Computed values

interstitial H in non-crystalline InGaZnO4, 8 sites averaged, 2 In around the site
functional: HSE06 hybrid DFT
remark: a learned potential made the glass; not checked against measurements; in r2SCAN it would probably ionise first at some sites
minimum single-hop migration barrier of H among metal sites, q = -1: 0.82 eV

H at an interstitial site in amorphous In-Ga-Zn oxide (In:Ga:Zn = 3:2:1 at. ratio), average of 4 sites, each surrounded by 1 In + 1 Ga
functional: HSE06 hybrid DFT
remark: a learned potential made the glass; not checked against measurements; in r2SCAN it would probably ionise first at some sites
minimum single-hop migration barrier of H among metal sites, q = -1: 0.89 eV

O-site vacancy in amorphous quaternary In–Ga–Zn–O, In:Ga:Zn = 2:1:2, 2 In, 1 Ga and 1 Zn in the first coordination shell of the O site, averaged over 5 sites
functional: HSE06 hybrid DFT
remark: a learned potential made the glass; not checked against measurements
lowest single-step vacancy migration energy, charge state +2: 0.65 eV

H at an O vacancy site in amorphous In Ga oxide with In and Ga in the atomic ratio 2:1, mean across sites
functional: HSE06 hybrid DFT
remark: a learned potential made the glass; not checked against measurements; in r2SCAN it would probably ionise first at some sites
minimum single-hop migration barrier of H among metal sites, q = +1: 1.73 eV
lowest single-hop barrier from metal-bound H to hydroxyl, charge state +1: 1.27 eV

H interstitial in an amorphous Ga-Zn mixed oxide (Ga:Zn = 5:1 by moles of metal), 9 sites averaged, 2 Ga around the site
functional: HSE06 hybrid DFT
remark: a learned potential made the glass; not checked against measurements
minimum single-hop migration barrier of H among metal sites, q = -1: 0.67 eV

V_O+2H complex in a-InGaZnO (In:Ga:Zn = 1:2:1), mean across sites
functional: DD-PBE0
remark: a learned potential made the glass; not checked against measurements; a larger cell would probably lower r2SCAN's barrier at some sites
lowest energy barrier for two metal-bonded hydrogen atoms to combine into H2 in a single hop (charge state 0): 1.32 eV

H interstitial in an amorphous In-Ga mixed oxide (In:Ga = 1:5 by moles of metal), average of 9 sites where the hydroxyl oxygen has 1 In and 1 Ga neighbors
functional: HSE06 hybrid DFT
remark: a learned potential made the glass; not checked against measurements
lowest barrier for a single proton hop to another O in the +1 charge state: 0.84 eV

an O vacancy in amorphous Ga-Zn oxide (Ga:Zn = 2:1), mean over 15 sites with 2 Ga + 1 Zn around the O site
functional: HSE06 hybrid DFT
remark: a learned potential made the glass; not checked against measurements
lowest single-step vacancy migration energy, charge state +2: 0.90 eV

interstitial H in amorphous In-Ga-Zn oxide (In:Ga:Zn = 5:1:6), mean over sites
functional: r2SCAN meta-GGA
remark: a learned potential made the glass; not checked against measurements; in r2SCAN it would probably ionise first at some sites
minimum single-hop migration barrier of H among metal sites, q = -1: 0.78 eV

an O vacancy holding two H in amorphous In-Ga-Zn oxide (In:Ga:Zn = 5:1:3), mean over sites
functional: HSE06 (relaxed in HSE06)
remark: a learned potential made the glass; not checked against measurements
minimum single-hop migration barrier of H among metal sites, q = 0: 0.84 eV

substitutional hydrogen on an oxygen site, H_O, in amorphous indium gallium zinc oxide (In:Ga:Zn = 1:4:1), mean across sites
functional: r2SCAN meta-GGA
remark: a learned potential made the glass; not checked against measurements
lowest single-hop barrier from metal-bound H to hydroxyl, charge state +1: 1.29 eV
minimum single-hop migration barrier of H among metal sites, q = +1: 1.99 eV

H at an O vacancy site in amorphous In Zn oxide with In and Zn in the atomic ratio 1:2, mean across sites
functional: r2SCAN meta-GGA
remark: a learned potential made the glass; not checked against measurements; in r2SCAN it would probably ionise first at some sites
lowest single-hop barrier from metal-bound H to hydroxyl, charge state +1: 1.25 eV
minimum single-hop migration barrier of H among metal sites, q = +1: 1.60 eV

an O vacancy in amorphous In-Zn oxide (In:Zn = 1:1), mean over sites
functional: HSE06 hybrid DFT
remark: a learned potential made the glass; not checked against measurements
lowest single-step vacancy migration energy, charge state +2: 0.58 eV

interstitial H2 molecule in a-InGaZnO of composition In:Ga:Zn = 2:1:3, averaged over void-adjacent sites
functional: DD-PBE0
remark: a learned potential made the glass; not checked against measurements
minimum activation energy for one-step splitting of H2 into one metal-bonded H and one OH group at charge 0: 0.51 eV
lowest barrier for an elementary H2 migration step at charge 0: 1.03 eV